{"formula": "Ca–Hf pair (neutral atoms, isolated)", "case": "lowest state found, classical two-body scattering using the repulsive portion of V(R), COM collision energy", "xc": "scalar-relativistic r²SCAN", "remark": "not checked against measurements", "transport cross-section σtr at E = 100 eV [Å²]": 4.24, "transport cross-section σtr at E = 300 eV [Å²]": 2.62, "transport cross-section σtr at E = 1000 eV [Å²]": 1.42, "transport cross-section σtr at E = 3000 eV [Å²]": 0.746}
{"formula": "Rb–Au pair (neutral atoms, isolated)", "case": "lowest state found, classical two-body scattering using the repulsive portion of V(R), COM collision energy", "xc": "scalar-relativistic ωB97M-V", "remark": "not checked against measurements", "transport cross-section σtr at E = 100 eV [Å²]": 5.17, "transport cross-section σtr at E = 300 eV [Å²]": 3.36, "transport cross-section σtr at E = 1000 eV [Å²]": 1.94, "transport cross-section σtr at E = 3000 eV [Å²]": 1.06}
{"formula": "Fe–Ru pair (neutral atoms, isolated)", "case": "lowest state found, classical two-body scattering using the repulsive portion of V(R), COM collision energy", "xc": "scalar-relativistic MP2", "remark": "not checked against measurements; less sure, as one determinant describes the pair poorly; far from CCSD(T), as second order isn't enough", "transport cross-section σtr at E = 100 eV [Å²]": 3.58, "transport cross-section σtr at E = 300 eV [Å²]": 2.36, "transport cross-section σtr at E = 1000 eV [Å²]": 1.36, "transport cross-section σtr at E = 3000 eV [Å²]": 0.731}
{"formula": "an isolated pair of neutral Mg and Bi atoms", "case": "lowest electronic state found, classical scattering by the repulsive part of the potential, by centre-of-mass energy", "xc": "scalar-relativistic CCSD(T)", "remark": "not checked against measurements", "transport cross-section σtr at E = 100 eV [Å²]": 4.17, "transport cross-section σtr at E = 300 eV [Å²]": 2.53, "transport cross-section σtr at E = 1000 eV [Å²]": 1.30, "transport cross-section σtr at E = 3000 eV [Å²]": 0.645}
{"formula": "Se–Sr pair (neutral atoms, isolated)", "case": "lowest state found, classical two-body scattering using the repulsive portion of V(R), COM collision energy", "xc": "scalar-relativistic r²SCAN", "remark": "not checked against measurements", "transport cross-section σtr at E = 100 eV [Å²]": 4.74, "transport cross-section σtr at E = 300 eV [Å²]": 2.84, "transport cross-section σtr at E = 1000 eV [Å²]": 1.49, "transport cross-section σtr at E = 3000 eV [Å²]": 0.784}
{"formula": "He–Te pair (neutral atoms, isolated)", "case": "lowest state found, classical two-body scattering using the repulsive portion of V(R), COM collision energy", "xc": "scalar-relativistic r²SCAN", "remark": "not checked against measurements", "transport cross-section σtr at E = 100 eV [Å²]": 1.82, "transport cross-section σtr at E = 300 eV [Å²]": 0.918, "transport cross-section σtr at E = 1000 eV [Å²]": 0.369, "transport cross-section σtr at E = 3000 eV [Å²]": 0.138}
{"formula": "W–Pt pair (neutral atoms, isolated)", "case": "lowest state found, classical two-body scattering using the repulsive portion of V(R), COM collision energy", "xc": "scalar-relativistic LDA", "remark": "not checked against measurements", "transport cross-section σtr at E = 100 eV [Å²]": 5.19, "transport cross-section σtr at E = 300 eV [Å²]": 3.58, "transport cross-section σtr at E = 1000 eV [Å²]": 2.19, "transport cross-section σtr at E = 3000 eV [Å²]": 1.30}
{"formula": "an isolated pair of neutral Ar atoms", "case": "lowest electronic state found, classical scattering by the repulsive part of the potential, by centre-of-mass energy", "xc": "scalar-relativistic ωB97M-V", "remark": "the same calculation in r2SCAN missed its lab check on noble gases' repulsion below 80 eV", "transport cross-section σtr at E = 100 eV [Å²]": 3.75, "transport cross-section σtr at E = 300 eV [Å²]": 2.06, "transport cross-section σtr at E = 1000 eV [Å²]": 0.895, "transport cross-section σtr at E = 3000 eV [Å²]": 0.384}
{"formula": "As–Y pair (neutral atoms, isolated)", "case": "lowest state found, classical two-body scattering using the repulsive portion of V(R), COM collision energy", "xc": "scalar-relativistic CCSD(T)", "remark": "not checked against measurements; less sure, as one determinant describes the pair poorly", "transport cross-section σtr at E = 100 eV [Å²]": 4.59, "transport cross-section σtr at E = 300 eV [Å²]": 2.78, "transport cross-section σtr at E = 1000 eV [Å²]": 1.47, "transport cross-section σtr at E = 3000 eV [Å²]": 0.781}
{"formula": "P–Pd pair (neutral atoms, isolated)", "case": "lowest state found, classical two-body scattering using the repulsive portion of V(R), COM collision energy", "xc": "scalar-relativistic CCSD(T)", "remark": "not checked against measurements", "transport cross-section σtr at E = 100 eV [Å²]": 3.61, "transport cross-section σtr at E = 300 eV [Å²]": 2.30, "transport cross-section σtr at E = 1000 eV [Å²]": 1.19, "transport cross-section σtr at E = 3000 eV [Å²]": 0.575}
{"formula": "Ru–Hg pair (neutral atoms, isolated)", "case": "lowest state found, classical two-body scattering using the repulsive portion of V(R), COM collision energy", "xc": "scalar-relativistic PBE0", "remark": "not checked against measurements", "transport cross-section σtr at E = 100 eV [Å²]": 5.48, "transport cross-section σtr at E = 300 eV [Å²]": 3.54, "transport cross-section σtr at E = 1000 eV [Å²]": 2.07, "transport cross-section σtr at E = 3000 eV [Å²]": 1.17}
{"formula": "Sc–Tc pair (neutral atoms, isolated)", "case": "lowest state found, classical two-body scattering using the repulsive portion of V(R), COM collision energy", "xc": "scalar-relativistic LDA", "remark": "not checked against measurements", "transport cross-section σtr at E = 100 eV [Å²]": 3.59, "transport cross-section σtr at E = 300 eV [Å²]": 2.35, "transport cross-section σtr at E = 1000 eV [Å²]": 1.32, "transport cross-section σtr at E = 3000 eV [Å²]": 0.659}
{"formula": "H–Rh pair (neutral atoms, isolated)", "case": "lowest state found, classical two-body scattering using the repulsive portion of V(R), COM collision energy", "xc": "scalar-relativistic CCSD(T)", "remark": "not checked against measurements", "transport cross-section σtr at E = 100 eV [Å²]": 1.03, "transport cross-section σtr at E = 300 eV [Å²]": 0.511, "transport cross-section σtr at E = 1000 eV [Å²]": 0.182, "transport cross-section σtr at E = 3000 eV [Å²]": 0.0577}
{"formula": "Ar–Ge pair (neutral atoms, isolated)", "case": "lowest state found, classical two-body scattering using the repulsive portion of V(R), COM collision energy", "xc": "scalar-relativistic r²SCAN", "remark": "not checked against measurements", "transport cross-section σtr at E = 100 eV [Å²]": 3.73, "transport cross-section σtr at E = 300 eV [Å²]": 2.12, "transport cross-section σtr at E = 1000 eV [Å²]": 1.06, "transport cross-section σtr at E = 3000 eV [Å²]": 0.514}
{"formula": "an isolated pair of neutral Nb and Tl atoms", "case": "lowest electronic state found, classical scattering by the repulsive part of the potential, by centre-of-mass energy", "xc": "scalar-relativistic PBE0", "remark": "not checked against measurements", "transport cross-section σtr at E = 100 eV [Å²]": 5.63, "transport cross-section σtr at E = 300 eV [Å²]": 3.58, "transport cross-section σtr at E = 1000 eV [Å²]": 2.06, "transport cross-section σtr at E = 3000 eV [Å²]": 1.15}
{"formula": "an isolated pair of neutral C and Mg atoms", "case": "lowest electronic state found, classical scattering by the repulsive part of the potential, by centre-of-mass energy", "xc": "scalar-relativistic r²SCAN", "remark": "not checked against measurements", "transport cross-section σtr at E = 100 eV [Å²]": 1.69, "transport cross-section σtr at E = 300 eV [Å²]": 0.829, "transport cross-section σtr at E = 1000 eV [Å²]": 0.338, "transport cross-section σtr at E = 3000 eV [Å²]": 0.116}